Simulation summary

Within DFT-r2SCAN, Ag-site In in Ag1 Ba4 Rh2 [I-42d, #122] (1 of 4 replaced) (remark: doubtful) is found to have a substitution energy E_sub of 0.15 eV.
Within r2SCAN+D3(BJ)-ATM, Mg2NbPd3 [P4/mmm] is found to have a volume per atom of 15.6 Å3/atom.
Within DFT-HSE06, a (100) slab of Au1 Br4 Cl2 Cs2 Cu1 [I4/mmm, #139] (film thickness 7.5 Å) is found to have a VBM depth below vacuum of 6.66 eV.
Within DFT-r2SCAN, a neutral vacant Y site in Bi1 La1 Y1 [P4/nmm, #129] (calculated in a cell of 24 atoms) is found to have a mean radial displacement of the defect's first coordination shell (positive outward) of -0.149 angstrom and a largest host-atom relaxation distance of 0.412 angstrom.